DFT results

## B-Ta2O5, Se_Ta, 1 out of 12
rev-vdW-DF2 results
net magnetic moment of the simulation cell (spin only): 0.999 Bohr magnetons
maximum local spin moment: 0.177 Bohr magnetons

## PbFCl-type BaFCl, V_F^{×}, periodic cell with 24 atoms
r2SCAN results
net magnetic moment of the simulation cell (spin only): 0.999 Bohr magnetons
maximum local spin moment: 0.031 Bohr magnetons

## elpasolite Cs2NaBiF6 (space group Fm-3m), neutral H interstitial, 30-atom cell
r2SCAN results
net magnetic moment of the simulation cell (spin only): 0.997 Bohr magnetons
maximum local spin moment: 0.396 Bohr magnetons

## rhombohedral Al7As2Sb5 (space group #160), Ge_Al (site 3 of 7), 1 out of 21
BEEF-vdW results
remark: doubtful
net magnetic moment of the simulation cell (spin only): 0.334 Bohr magnetons
maximum local spin moment: 0.038 Bohr magnetons

## tetragonal SrHfO3 (space group I4/mcm), Na substituting for Hf, 1 in 6
HSE06 results
remark: doubtful
net magnetic moment of the simulation cell (spin only): 0.500 Bohr magnetons
maximum local spin moment: 0.096 Bohr magnetons

## rhombohedral SrNi2TeO6 (space group #146), Cu_i^{×}, periodic cell with 40 atoms
r2SCAN+rVV10 results
net magnetic moment of the simulation cell (spin only): 1 Bohr magnetons
maximum local spin moment: 1.611 Bohr magnetons

## trigonal ordered Hg0.25Zn0.75Se (space group #156), Ag_Hg, 1 out of 4
PBEsol+D3 results
remark: doubtful: the moment doesn't fit the electron count, so bands are partly filled on this k-mesh
net magnetic moment of the simulation cell (spin only): 0.554 Bohr magnetons
maximum local spin moment: 0.068 Bohr magnetons

## SrCu4Sn (space group F-43m), Mn substituting for Cu, 1 in 16
r2SCAN results
remark: doubtful: the moment doesn't fit the electron count, so bands are partly filled on this k-mesh
net magnetic moment of the simulation cell (spin only): 4.222 Bohr magnetons
maximum local spin moment: 3.877 Bohr magnetons